{"compound": "substrate-free ZrO2 film with a thickness of 12 cation layers, cut parallel to the (010) plane of the polar Pca21 crystal", "system": "polar axis c, bare", "method": "r2SCAN+rVV10", "remark": "not checked against measurements", "mean cation Bader charge QB in cation layer 1 from the surface, averaged over the upper and lower faces [e]": 2.58, "mean cation Bader charge QB in cation layer 2 from the surface, averaged over the upper and lower faces [e]": 2.67, "mean cation Bader charge QB in cation layer 3 from the surface, averaged over the upper and lower faces [e]": 2.68, "mean cation Bader charge QB in cation layer 4 from the surface, averaged over the upper and lower faces [e]": 2.68, "mean cation Bader charge QB in cation layer 5 from the surface, averaged over the upper and lower faces [e]": 2.68, "mean cation Bader charge QB in cation layer 6 from the surface, averaged over the upper and lower faces [e]": 2.68}
{"compound": "a free-standing (110) film of 8 cation layers cut from polar orthorhombic (Pca21) HfO2", "system": "polar axis c, with 1 H2O taken up on each face per 36 Å² cell", "method": "r2SCAN+rVV10", "remark": "not checked against measurements", "mean cation Bader charge QB in cation layer 1 from the surface, averaged over the upper and lower faces [e]": 2.63, "mean cation Bader charge QB in cation layer 2 from the surface, averaged over the upper and lower faces [e]": 2.66, "mean cation Bader charge QB in cation layer 3 from the surface, averaged over the upper and lower faces [e]": 2.66, "mean cation Bader charge QB in cation layer 4 from the surface, averaged over the upper and lower faces [e]": 2.66}
{"compound": "substrate-free ultrathin film of anatase-type TiO2 (parent space group I41/amd, (001) orientation, 6 cation layers)", "system": "2×2 cell, with 6 HF taken up on each face per 57 Å² cell", "method": "r2SCAN+rVV10", "remark": "not checked against measurements", "mean cation Bader charge QB in cation layer 1 from the surface, averaged over the upper and lower faces [e]": 2.42, "mean cation Bader charge QB in cation layer 2 from the surface, averaged over the upper and lower faces [e]": 2.36, "mean cation Bader charge QB in cation layer 3 from the surface, averaged over the upper and lower faces [e]": 2.36}
{"compound": "freestanding Hf0.5Zr0.5O2 membrane with (-101) faces and 8 cation layers, derived from the monoclinic P21/c polymorph", "system": "Hf and Zr in alternate planes, with 1 HF taken up on each face per 35 Å² cell", "method": "r2SCAN+rVV10", "remark": "not checked against measurements", "mean cation Bader charge QB in cation layer 1 from the surface, averaged over the upper and lower faces [e]": 2.66, "mean cation Bader charge QB in cation layer 2 from the surface, averaged over the upper and lower faces [e]": 2.67, "mean cation Bader charge QB in cation layer 3 from the surface, averaged over the upper and lower faces [e]": 2.66, "mean cation Bader charge QB in cation layer 4 from the surface, averaged over the upper and lower faces [e]": 2.66}
{"compound": "free-standing (-201) nanosheet of β-Ga2O3 (C2/m) containing 6 layers of cations", "system": "indexed on a 12.2 × 3.0 × 5.8 Å cell, 2×1 cell, with 1 H2O taken up on each face per 45 Å² cell", "method": "r2SCAN+rVV10", "remark": "not checked against measurements", "mean cation Bader charge QB in cation layer 1 from the surface, averaged over the upper and lower faces [e]": 1.95, "mean cation Bader charge QB in cation layer 2 from the surface, averaged over the upper and lower faces [e]": 1.95, "mean cation Bader charge QB in cation layer 3 from the surface, averaged over the upper and lower faces [e]": 1.95}
{"compound": "a free-standing (100) film of 6 cation layers cut from θ (C2/m) Al2O3", "system": "indexed on a 11.8 × 2.9 × 5.6 Å cell, bare", "method": "r2SCAN+rVV10", "remark": "not checked against measurements", "mean cation Bader charge QB in cation layer 1 from the surface, averaged over the upper and lower faces [e]": 2.50, "mean cation Bader charge QB in cation layer 2 from the surface, averaged over the upper and lower faces [e]": 2.51, "mean cation Bader charge QB in cation layer 3 from the surface, averaged over the upper and lower faces [e]": 2.50}